Computed values

Compound; Space group; System; Theory; Result; experimental value
Ga2In3AsSb4; R3m, #160; -0.8% biaxial strain in the (0001) plane; DFT (PBEsol); "lattice constant a 4.405 Å; lattice constant c 54.79 Å; density 5.660 g/cm³; mean distance to the nearest neighbour 2.679 Å; shortest distance from Ga to its first shell of neighbours 2.626 Å; longest distance from Ga to its first shell of neighbours 2.679 Å"; -
intermetallic Ti2CuAl; Cmmm, #65; +2.4% uniaxial strain along [100]; r2SCAN meta-GGA; "lattice constant a 5.529 Å; lattice constant b 7.658 Å; lattice constant c 2.868 Å; density 5.095 g/cm³; mean distance to the nearest neighbour 2.763 Å; shortest distance from Ti to its first shell of neighbours 2.763 Å"; -
mercury zinc telluride HgZn5Te6; Cm, #8; -2% biaxial strain in the (100) plane; r2SCAN meta-GGA; "lattice constant a 7.641 Å; lattice constant b 12.86 Å; lattice constant c 7.426 Å; density 6.219 g/cm³; mean distance to the nearest neighbour 2.629 Å; shortest distance from Te to its first shell of neighbours 2.603 Å"; -
MgZnTe2; P3m1; +1.6% biaxial strain in the (0001) plane; DFT (PBEsol); "lattice constant a 4.471 Å; lattice constant c 7.221 Å; density 4.581 g/cm³; mean distance to the nearest neighbour 2.686 Å; shortest distance from Te to its first shell of neighbours 2.640 Å; longest distance from Te to its first shell of neighbours 2.802 Å"; -
vanadium molybdenum oxide VMoO5; I4mm, #107; at 5 GPa; DFT (PBEsol); "lattice constant a 5.038 Å; lattice constant c 8.649 Å; density 3.432 g/cm³; mean distance to the nearest neighbour 1.783 Å; mean distance from the V site to its 5 nearest neighbours 1.789 Å"; -
indium gallium aluminum nitride InGa2Al3N6; P3m1, #156; -1% uniaxial strain along [0001]; DFT (PBEsol); "lattice constant a 3.206 Å; lattice constant c 15.50 Å; density 5.048 g/cm³; mean distance to the nearest neighbour 1.920 Å; shortest distance from N to its first shell of neighbours 1.866 Å; longest distance from N to its first shell of neighbours 2.165 Å"; -
hafnium zirconium titanium nitride HfZr2Ti2N5; R3m, #160; +2.4% biaxial strain in the (0001) plane; DFT (PBEsol); "lattice constant a 3.198 Å; lattice constant c 37.40 Å; density 7.918 g/cm³; mean distance to the nearest neighbour 2.215 Å; shortest distance from Ti to its first shell of neighbours 2.154 Å; longest distance from Ti to its first shell of neighbours 2.218 Å"; -
indium aluminum oxide InAlO3; R3, #146; -0.5% biaxial strain in the (0001) plane; DFT (PBEsol); "lattice constant a 5.067 Å; lattice constant c 15.03 Å; density 5.659 g/cm³; mean distance to the nearest neighbour 1.945 Å; shortest distance from Al to its first shell of neighbours 1.877 Å; longest distance from Al to its first shell of neighbours 1.998 Å"; -
TiSi5C6; P3m1, #156; +1% uniaxial strain along [11-20]; DFT (PBEsol); "lattice constant a 3.115 Å; lattice constant c 15.43 Å; density 3.315 g/cm³; mean distance to the nearest neighbour 1.902 Å; shortest distance from Ti to its first shell of neighbours 1.978 Å; longest distance from Ti to its first shell of neighbours 2.059 Å"; -
AgBiS2; R-3m; -; DFT (PBE); "lattice constant a 4.047 Å; lattice constant c 19.08 Å; density 7.011 g/cm³; mean distance to the nearest neighbour 2.811 Å"; "a = 4.07, c = 19.06 Å (β, matildite); AgBiS2 (matildite, P-3m1): density = 6.9 g/cm³"
In6GeS; P-6m2, #187; at 1 GPa; DFT (PBE); "lattice constant a 4.861 Å; lattice constant c 12.03 Å; density 5.353 g/cm³; mean distance to the nearest neighbour 2.735 Å; shortest distance from Ge to its first shell of neighbours 2.760 Å; longest distance from Ge to its first shell of neighbours 2.806 Å"; -
rutile NbO2; -; -; DFT-LDA; "lattice constant a 4.886 Å; lattice constant c 2.875 Å; density 6.044 g/cm³; mean distance to the nearest neighbour 1.999 Å"; a = 4.84 Å (rutile), density = 5.9 g/cm³ (rutile type)
titanium tin selenide TiSn3Se8; C2/m, #12; +1% biaxial strain in the (100) plane; r²SCAN+D3(BJ); "lattice constant a 25.04 Å; lattice constant b 3.800 Å; lattice constant c 6.653 Å; density 5.622 g/cm³; mean distance to the nearest neighbour 2.663 Å; shortest distance from Sn to its first shell of neighbours 2.702 Å"; -
intermetallic BaCaAl7Ga; P2, #3; -2% biaxial strain in the (010) plane; DFT (PBE); "lattice constant a 6.199 Å; lattice constant b 6.463 Å; lattice constant c 6.301 Å; density 3.283 g/cm³; mean distance to the nearest neighbour 2.768 Å; shortest distance from Ca to its first shell of neighbours 3.339 Å"; -
MgMnSeTe; Pm; +1% uniaxial strain along [001]; DFT (PBEsol); "lattice constant a 6.855 Å; lattice constant b 3.940 Å; lattice constant c 6.942 Å; density 5.381 g/cm³; mean distance to the nearest neighbour 2.739 Å; shortest distance from Te to its first shell of neighbours 2.810 Å"; -
platinum palladium nickel silicide Pt2PdNiSi4; Pm, #6; +0.75% biaxial strain in the (001) plane; DFT (PBEsol); "lattice constant a 5.490 Å; lattice constant b 3.537 Å; lattice constant c 5.856 Å; density 9.749 g/cm³; mean distance to the nearest neighbour 2.376 Å; shortest distance from Pd to its first shell of neighbours 2.412 Å"; -
Al3P2As; P3m1; -1.6% biaxial strain in the (0001) plane; DFT (PBEsol); "lattice constant a 3.854 Å; lattice constant c 9.684 Å; density 2.903 g/cm³; mean distance to the nearest neighbour 2.370 Å; shortest distance from P to its first shell of neighbours 2.363 Å; longest distance from P to its first shell of neighbours 2.369 Å"; -
strontium zirconium ruthenium oxide Sr2ZrRuO6; I4/m, #87; -2% biaxial strain in the (001) plane; DFT (PBEsol); "lattice constant a 5.517 Å; lattice constant c 8.173 Å; density 6.188 g/cm³; mean distance to the nearest neighbour 2.089 Å; shortest distance from O to its first shell of neighbours 1.947 Å; longest distance from O to its first shell of neighbours 2.089 Å"; -
Ag2CuSn; Pm; -; DFT (PBE); "lattice constant a 5.993 Å; lattice constant b 4.682 Å; lattice constant c 10.22 Å; density 9.222 g/cm³; mean distance to the nearest neighbour 2.832 Å; β of the conventional cell 90.28 °"; -
lead cadmium sulfide PbCdS2; I4/mcm, #140; at 3 GPa; r2SCAN meta-GGA; "lattice constant a 7.158 Å; lattice constant c 6.782 Å; density 7.335 g/cm³; mean distance to the nearest neighbour 2.702 Å; shortest distance from S to its first shell of neighbours 2.567 Å; longest distance from S to its first shell of neighbours 2.567 Å"; -
lithium chromium oxide LiCrO2; C2/m, #12; -; DFT (PBE); "lattice constant a 4.944 Å; lattice constant b 2.940 Å; lattice constant c 5.129 Å; density 4.274 g/cm³; mean distance to the nearest neighbour 2.027 Å; β of the conventional cell 108.6 °"; -
InBAl2As4; Pm, #6; -1.6% uniaxial strain along [100]; DFT-LDA; "lattice constant a 5.491 Å; lattice constant b 3.873 Å; lattice constant c 7.822 Å; density 4.784 g/cm³; mean distance to the nearest neighbour 2.275 Å; shortest distance from In to its first shell of neighbours 2.546 Å"; -
RuPt5Ge2Si; Pm, #6; +1% biaxial strain in the (100) plane; DFT (PBE); "lattice constant a 6.324 Å; lattice constant b 3.793 Å; lattice constant c 6.532 Å; density 14.85 g/cm³; mean distance to the nearest neighbour 2.441 Å; shortest distance from Si to its first shell of neighbours 2.351 Å"; -
ordered Ge1.5Si1.5N4; R3, #146; +1.5% uniaxial strain along [0001]; DFT (PBEsol); "lattice constant a 9.346 Å; lattice constant c 5.841 Å; density 4.670 g/cm³; mean distance to the nearest neighbour 1.768 Å; shortest distance from Si to its first shell of neighbours 1.741 Å; longest distance from Si to its first shell of neighbours 1.786 Å"; -
wurtzite AlAs; P63mc; -; DFT (PBEsol); "lattice constant a 4.007 Å; lattice constant c 6.586 Å; density 3.696 g/cm³; mean distance to the nearest neighbour 2.457 Å; shortest distance from Al to its first shell of neighbours 2.457 Å; longest distance from Al to its first shell of neighbours 2.466 Å"; AlAs (zincblende, F-43m): density = 3.76 g/cm³ (calculated from lattice parameter)
cadmium mercury sulfide Cd5HgS6; P3m1, #156; -; r2SCAN meta-GGA; "lattice constant a 4.174 Å; lattice constant c 20.35 Å; density 5.164 g/cm³; mean distance to the nearest neighbour 2.550 Å; shortest distance from S to its first shell of neighbours 2.546 Å; longest distance from S to its first shell of neighbours 2.571 Å"; -
SnPbSTe; P4/mmm, #123; at 1.5 GPa; DFT (PBE); "lattice constant a 4.391 Å; lattice constant c 6.163 Å; density 6.785 g/cm³; mean distance to the nearest neighbour 3.081 Å; mean distance from the Pb site to its 6 nearest neighbours 3.097 Å"; -
zirconium titanium palladium silicide ZrTiPd2Si4; Pm, #6; +2% biaxial strain in the (100) plane; r2SCAN meta-GGA; "lattice constant a 4.875 Å; lattice constant b 3.608 Å; lattice constant c 7.291 Å; density 6.017 g/cm³; mean distance to the nearest neighbour 2.455 Å; shortest distance from Ti to its first shell of neighbours 2.567 Å"; -
GeSc2Se2Te2; I-4m2, #119; -1.2% biaxial strain in the (001) plane; r2SCAN meta-GGA; "lattice constant a 5.708 Å; lattice constant c 11.03 Å; density 5.321 g/cm³; mean distance to the nearest neighbour 2.781 Å; shortest distance from Ge to its first shell of neighbours 2.822 Å; longest distance from Ge to its first shell of neighbours 2.856 Å"; -
gallium scandium nitride GaSc5N6; Amm2, #38; -0.5% biaxial strain in the (001) plane; r2SCAN meta-GGA; "lattice constant a 4.474 Å; lattice constant b 3.624 Å; lattice constant c 19.28 Å; density 4.021 g/cm³; mean distance to the nearest neighbour 2.094 Å; shortest distance from Sc to its first shell of neighbours 2.066 Å"; -
hexagonal WC; P-6m2; at 12 GPa; DFT (PBE); "lattice constant a 2.891 Å; lattice constant c 2.825 Å; density 15.90 g/cm³; mean distance to the nearest neighbour 2.187 Å; shortest distance from C to its first shell of neighbours 2.187 Å; longest distance from C to its first shell of neighbours 2.187 Å"; "WC (WC type, P-6m2) at ambient pressure: a = 2.9, c = 2.828 Å; WC (α, hexagonal, P-6m2) at ambient pressure: density = 15.7 g/cm³ (293 K)"
Pd3Zn3SnGe; Pm; +3.6% biaxial strain in the (001) plane; DFT (PBEsol); "lattice constant a 4.892 Å; lattice constant b 4.630 Å; lattice constant c 5.538 Å; density 9.360 g/cm³; mean distance to the nearest neighbour 2.671 Å; shortest distance from Ge to its first shell of neighbours 2.700 Å"; -